Calculated properties

Compound, Space group, System, Method, Remark, Result
omega-Ti, -, "Sr(Ti) (11-fold site), sublattice concentration 1/36", PET-MAD-S 1.6 (machine-learned potential), -, substitution energy E_sub 3.2 eV
NiY2Si3, "P6/mmm, hexagonal", "neutral Ni(Si), 24 atoms per supercell, pure elements as reference", hybrid DFT (HSE06), doubtful: it includes the strain energy of another functional's geometry, defect formation enthalpy ΔH_f 1.3 eV
Cu8Rh, "I4/mmm, tetragonal", -, DFT (r2SCAN), -, lattice parameter along the a axis 7.624 Å; lattice parameter c 3.637 Å; ρ 9.601 g/cc; average nearest-neighbour interatomic distance 2.514 Å; mean bond length at the Cu site for 12-fold coordination 2.549 Å
GaMn2W, "Fm-3m, cubic", -, DFT (r2SCAN), -, electronic density of states near the Fermi level (within about 0.2 eV) 0.399 states/eV per atom; Fermi velocity averaged over the Fermi surface 3.788 10⁵ m/s; spin polarization near E_F -12.86 %; largest local spin magnetic moment μ_spin 3.322 μ_B
Hf2Ge, I4/mcm, "Ru substituting for Hf, 1 in 16", DFT (r2SCAN), -, electronic density of states near the Fermi level (within about 0.4 eV) 0.462 states/eV per atom
La6GeBi2Te3, "C2/m, monoclinic", -, DFT (PBEsol), -, electronic density of states near the Fermi level (within about 0.4 eV) 0.388 states/eV per atom
SnSi4C2Ge3, Imm2, "(100) surface, 3.5 Å film", hybrid DFT (HSE06), -, ionization potential (IP) 5.4 eV
Mg5Pd6Sn, P2/m, "(001) surface, 6.6 Å film", hybrid DFT (HSE06), -, electronic density of states near the Fermi level (within about 0.2 eV) 0.350 states/eV per atom
Ga2Li2Se3S, "C2, monoclinic", -, WC, doubtful: it includes the strain energy of another functional's geometry, formation energy per atom -1.0 eV/atom
Cr6LaS8, "R-3, rhombohedral", "Se(S) (3-fold site), sublattice concentration 1/16", vdW-DF-cx, doubtful: it includes the strain energy of another functional's geometry, substitution energy E_sub 1.3 eV
AlB2-type TaB2, "P6/mmm, hexagonal", "Nb(Ta), sublattice concentration 1/8", optB88-vdW, -, electronic density of states near the Fermi level (within about 0.4 eV) 0.320 states/eV per atom
BiIrTh, -, "(110)-oriented film, thickness ~7 Å, La replacing the outermost Th atoms", mBEEF, -, workfunction 3.5 eV
Ga2ZrHf, "I41md, tetragonal", -, hybrid DFT (HSE06), doubtful: it includes the strain energy of another functional's geometry, formation energy per atom -0.7 eV/atom
AlCuPtMn, -, "(110)-oriented film, thickness ~11 Å, Cd replacing the outermost Al atoms", HISS, -, net magnetization 1.1 μB per atom
Al4Ga2Ba, -, "(110)-oriented film, ≈9-Å-thick layer with the outermost Ga substituted by In, indices in the ordered crystal's lattice basis", DFT (r2SCAN), doubtful, electronic density of states near the Fermi level (within about 0.2 eV) 0.329 states/eV per atom
Pt2CoFe (100), "I4/mmm, tetragonal", slab thickness = 9.4 Å, EAM (force field), -, γ_surf 2.6 J m-2